Calculated properties

harmonic transition-state theory on RPBE//rev-vdW-DF2 run on loss of one I atom from adsorbed CH₃CH₂I to the Ru(0001) surface, leaving C₂H₅* and I*, at a CO precoverage of 9.8 per nm², simulation cell of 1.02 nm² in the surface plane (remark: any barrier to entering the layer is left out) finished: decadic logarithm of the reactive sticking coefficient at 300 °C in the absence of blocking by the layer = -16.2
harmonic transition-state theory on rev-vdW-DF2 run on reaction Co(CO)₃(NO)* → Co(CO)₂(NO)* + CO* on the Co/Si termination of CoSi(100) precovered by I at 4.3 per nm², simulation cell of 1.17 nm² in the surface plane (remark: this method missed its lab check on clean surfaces' barriers; the barrier may be far too high, as the top wasn't joined to the reactant; any barrier to entering the layer is left out; no saddle, as the path falls straight to the products; may be too fast, as any rise to the separated fragments isn't counted) finished: decadic logarithm of the reactive sticking coefficient at 300 °C in the absence of blocking by the layer = 0.0
harmonic transition-state theory on optB88-vdW//rev-vdW-DF2 run on H-abstraction step Mo((CH₃)₃CN)2(N(CH₃)₂)2* → Mo((CH₃)₃CN)2(CH₃NCH₂)(N(CH₃)₂)* + H* on Mo(321) with a NH precoverage of 9.0 per nm², simulation cell of 1.67 nm² in the surface plane (remark: the same calculation in rev-vdW-DF2 missed its lab check on clean surfaces' barriers; the layer rearranges into a higher form than its reference, and a lower one may exist; the search may have missed a lower arrangement of the layer; any barrier to entering the layer is left out; may be too fast, as any rise to the separated fragments isn't counted) finished: decadic logarithm of the reactive sticking coefficient at 300 °C in the absence of blocking by the layer = 0.0
harmonic transition-state theory on RPBE//rev-vdW-DF2 run on reaction Co(acac)2* → Co(CH3C(O)CHC(CH2)O)(acac)* + H* on Si-terminated CoSi2(111) precovered with 4.7 I per nm², 1.49 nm² cell, acac: acetylacetonate (remark: the layer rearranges into a higher form than its reference, and a lower one may exist; may be too fast, as any rise to the separated fragments isn't counted) finished: decadic logarithm of the reactive sticking coefficient at 300 °C in the absence of blocking by the layer = -32.6
harmonic transition-state theory on r2SCAN+rVV10//rev-vdW-DF2 run on the reaction SiH2I2* → SiH2I* + I* on Si-terminated C54-TiSi2(111) precovered with 4.4 CH3CH(CH3)O per nm², 1.36 nm² cell (remark: the same calculation in rev-vdW-DF2 missed its lab check on clean surfaces' barriers; the layer has a lower arrangement that the search missed; the surface itself rearranges; counts from the reactant's rearranged layer; the top may be too high, as its layer is in a higher form than the reactant's; the search may have missed a lower arrangement of the layer; getting through the layer probably has a higher barrier; no saddle, and the path may rise further) finished: decadic logarithm of the reactive sticking coefficient at 300 °C in the absence of blocking by the layer = -13.7
harmonic transition-state theory on RPBE//rev-vdW-DF2 run on the reaction Ni(CH2CHCH2)2* → Ni(CH2CHCH2)(CH2CHCH)* + H* on Ni/Si-terminated NiSi(111) precovered with 5.2 CH3 per nm², 1.16 nm² cell (remark: the surface itself rearranges; the layer rearranges into a higher form than its reference, and a lower one may exist; may be too fast, as any rise to the separated fragments isn't counted) finished: decadic logarithm of the reactive sticking coefficient at 300 °C in the absence of blocking by the layer = -36.6
harmonic transition-state theory on optB88-vdW//rev-vdW-DF2 run on the reaction Rh(C2H4)2(Cp)* → Rh(C2H4)2* + (Cp)* on Rh(111) precovered with 1.3 (Cp) per nm², 1.57 nm² cell (remark: the same calculation in rev-vdW-DF2 missed its lab check on clean surfaces' barriers; the path may rise further; any barrier to entering the layer is left out; only an estimate, as no saddle converged; may be too fast, as any rise to the separated fragments isn't counted) finished: decadic logarithm of the reactive sticking coefficient at 300 °C in the absence of blocking by the layer = 0.0
harmonic transition-state theory on optB88-vdW//rev-vdW-DF2 run on SiHCl₃(ads) → SiHCl₂(ads) + Cl(ads) on Si-terminated NbSi₂(101̄2), CH₃O-precovered at 3.9 nm⁻², simulation cell of 1.53 nm² in the surface plane (remark: the same calculation in rev-vdW-DF2 missed its lab check on clean surfaces' barriers; the path may rise further; only an estimate, as no saddle converged; may be too fast, as any rise to the separated fragments isn't counted) finished: decadic logarithm of the reactive sticking coefficient at 300 °C in the absence of blocking by the layer = -1.8
harmonic transition-state theory on RPBE//rev-vdW-DF2 run on reaction Ir(Me-amd)(CO)2* → Ir(Me-amd)(CO)* + CO* on Ir(111) precovered with 15.5 Zn per nm², 1.61 nm² cell, Me-amd: N,N'-dimethylacetamidinate (remark: may be too fast, as any rise to the separated fragments isn't counted) finished: log10 of the probability of reaction per surface impingement from the gas at 300 °C = -22.6
harmonic transition-state theory on optB88-vdW//rev-vdW-DF2 run on surface reaction AlH(CH₃)₂(ads) → Al(CH₃)₂(ads) + H(ads) on Al/Sc-terminated Al₃Sc(111) with 10.3 Sc adatoms per nm², simulation cell of 1.16 nm² in the surface plane (remark: the same calculation in rev-vdW-DF2 missed its lab check on clean surfaces' barriers) finished: log10 of the probability of reaction per surface impingement from the gas at 300 °C = 0.0
harmonic transition-state theory on optB88-vdW//rev-vdW-DF2 run on the reaction Al(CH3)3* → Al(CH3)2* + CH3* on Al-terminated γ-TiAl(110) precovered with 8.8 CH3 per nm², 1.37 nm² cell (remark: the same calculation in rev-vdW-DF2 missed its lab check on clean surfaces' barriers; the layer has a lower arrangement that the search missed; the saddle has no imaginary mode on a rigid slab; the surface itself rearranges; the layer rearranges into a higher form than its reference, and a lower one may exist; the search may have missed a lower arrangement of the layer; may include a further rebuilding of the surface; the layer is metastable; may be too fast, as any rise to the separated fragments isn't counted) finished: decadic logarithm of the reactive sticking coefficient at 300 °C in the absence of blocking by the layer = -25.0
harmonic transition-state theory on optB88-vdW//rev-vdW-DF2 run on the reaction Al(C2H5)3* → Al(C2H5)2* + C2H5* on Al-terminated RuAl(100) precovered with 7.4 CO per nm², 1.07 nm² cell (remark: the same calculation in rev-vdW-DF2 missed its lab check on clean surfaces' barriers; the barrier may be too high, as the path starts above the reactants' lowest state; the surface itself rearranges; the layer rearranges into a higher form than its reference, and a lower one may exist; any barrier to entering the layer is left out; an earlier saddle may be higher; may be too fast, as any rise to the separated fragments isn't counted) finished: decadic logarithm of the reactive sticking coefficient at 300 °C in the absence of blocking by the layer = -2.7
harmonic transition-state theory on optB88-vdW//rev-vdW-DF2 run on reaction SiH3N(CH3)2* → N(CH3)2* + SiH3* on Ni-terminated δ-Ni2Si(100) (axes b < a < c) precovered with 2.9 PF3 per nm², simulation cell of 1.05 nm² in the surface plane (remark: the same calculation in rev-vdW-DF2 missed its lab check on clean surfaces' barriers; may be too fast, as any rise to the separated fragments isn't counted) finished: decadic logarithm of the reactive sticking coefficient at 300 °C in the absence of blocking by the layer = 0.0